Calculated properties

When a P(B) center in cubic BN (charge +1, 1 unpaired electron, no free-carrier scattering, 1e20 defects/cm³) is calculated with PBEsol (partly with r2SCAN force constants) + T-matrix and Boltzmann transport (remark: the same calculation in r2SCAN missed its lab check on dopants that give free carriers; the defect's scattering is probably a little low; leaves out scattering by the defect's spin or reorientation), the κ_L (300 K, defect IFC perturbation only) is 611 W/(m·K).
When wurtzite Al0.75Sc0.25N with Ga on 8.33% of the cation sites ((0001) film at -1% biaxial strain, one quasi-random Al32Sc12Ga4N48 cell, single domain) is calculated with r2SCAN+rVV10, the clamped-ion contribution to the piezoelectric constant e33 is -0.61 C m⁻², the internal-relaxation part of the piezoelectric stress coefficient e33 is 2.44 C m⁻² and the clamped-ion elastic constant C33 is 406 GPa.
We ran PBE0-D3(BJ)//ωB97X-D3(BJ) on the prereaction complex for the insertion SiH3N(CH3)2(g) + SiH2(g) → CH3N(CH3)SiH2SiH3(g) (singlet) (remark: not checked against measurements) and found that its ΔH_298 with respect to the isolated reactants is -134.8 kJ/mol.
We ran DFT-PBEsol on Zn and Ti co-doped wurtzite AlN (8.33% and 8.33% of cation sites, respectively) ((0001) film at +3% biaxial strain, one quasi-random Al40Zn4Ti4N48 cell) (remark: the same calculation in r2SCAN+rVV10 missed its lab check) and found that its thickness coupling coefficient kt² is 21.8 %.
We ran r2SCAN+rVV10//rev-vdW-DF2 on the surface step H2* + I* → HI* + H* over Al-terminated Al3Ta(110) (remark: not checked against measurements) and found that its ΔE_r (each adsorbed species calculated separately) is 1.61 eV.
We ran harmonic transition-state theory on RPBE//rev-vdW-DF2 on the reaction SiBr* → Br* + Si* on Mo(111) (remark: no saddle, as the path falls straight to the products; a reactant or product has no intact minimum) and found that its 300 °C reverse rate constant per site at unit coverages, log10(k/s⁻¹) is 2.4.
When a C atom (in CH3Al; bonded to 3 H and Al) of reacted AlMe2Cl (split into CH3Al (on Co), CH3 (on Co) and Cl (on Co)) on bare Co(0001) surface (coverage 1.19 per nm²) is calculated with r2SCAN on r2SCAN+rVV10 geometries (remark: other products may be lower), the Bader atomic charge q(C) in the electronic ground state is -0.78 e.
When the Sc(Hf)–H(i) complex in m-HfO2 (charge 0, C1 symmetry, local vibrational mode: the highest of 3, mainly a stretch of O-H) is calculated with DFT-r2SCAN (remark: rough, as the stretch pulls hard on its neighbours), the harmonic frequency is 3351 cm⁻¹, the wavenumber ν̃ in the harmonic approximation for ²H on the defect's H site is 2439 cm⁻¹ and the ¹⁸O-labelled mode wavenumber in the harmonic approximation (label replacing one ¹⁶O at 0.98 Å from the H of the defect) is 3340 cm⁻¹.